Within r²SCAN+SOC, a neutral silver-on-copper antisite (8-fold site) in AgCu2Al [P4mm] (32 atoms/cell) is found to have a density of states within about 0.4 eV of the Fermi level of 0.252 states/eV per atom.
PtAg2 [P2/m] was studied in DFT (r2SCAN), where its density of states within about 0.4 eV of the Fermi level equals 0.371 states/eV per atom.
A tungsten substitutional on titanium in Zr2TiC3 [I4/mmm] (substitution level 1/5) was studied in DFT (PBEsol), where its density of states within about 0.4 eV of the Fermi level equals 0.214 states/eV per atom.
A lithium substitutional on calcium in CaCu2O3 [Pmmn] (substitution level 1/8) was studied in DFT (PBEsol), where its density of states within about 0.4 eV of the Fermi level equals 0.262 states/eV per atom.
ZrIr2Zn [Fm-3m] was studied in hybrid DFT (HSE06), where its density of states within about 0.4 eV of the Fermi level equals 0.091 states/eV per atom.
Within TM, a gold substitutional on palladium (site 2 of 5) in ScPd14Zn [P4/mmm] (doped with 7.14% gold) is found to have a density of states within about 0.4 eV of the Fermi level of 0.981 states/eV per atom.
Within SOGGA11, a lead substitutional on magnesium (12-fold site) in Mg2Ge [P4/nmm] (substitution level 1/16) is found to have a density of states within about 0.4 eV of the Fermi level of 0.244 states/eV per atom.
Within DFT (PBEsol), a copper substitutional on rhodium (4-fold site) in Yb4Rh7Ge6 [Im-3m] (substitution level 1/14) (remark: doubtful) is found to have a density of states within about 0.4 eV of the Fermi level of 3.200 states/eV per atom and a net spin moment of the cell of 1.43 μB.